Compound	Space group	Case	Functional	Mobility of electrons in the cell [cm²/(V s)]	Mobility of holes in the cell [cm²/(V s)]
Ba8Zr3TiSe2S14	#65	light: sun, lifetime: 1, gap: HSE06, bands: semilocal	AMSET (on r2SCAN's bands)	51.0	8.3